{"compound": "wurtzite AlN", "space_group": "P63mc", "system": "Sr on Al's site, charge +1, spin 1, about Cs symmetry, nucleus: Al with 4 N at 1.85 to 1.94 Å, 1.94 Å from the atom with the most spin, mean of 2 alike", "method": "DD-PBE0 on HSE06 geometries", "remark": "the isotropic part lacks core polarization", "isotropic hyperfine parameter a for ²⁷Al [MHz]": -10.1, "axial part b of the aluminum-27 hyperfine interaction (A∥ = A_iso + 2b) [MHz]": 0.40}
{"compound": "α-Al₂O₃", "system": "calcium atom occupying an aluminum lattice site adjacent to a carbon atom occupying an aluminum lattice site, charge -3, spin 1/2, about C1 symmetry, nucleus: Al with 6 O at 1.81 to 2.04 Å, 2.78 Å from the atom with the most spin", "method": "HSE06 hybrid DFT", "remark": "the isotropic part lacks core polarization", "isotropic hyperfine parameter a for ²⁷Al [MHz]": 40.1, "axial part b of the aluminum-27 hyperfine interaction (A∥ = A_iso + 2b) [MHz]": 2.91}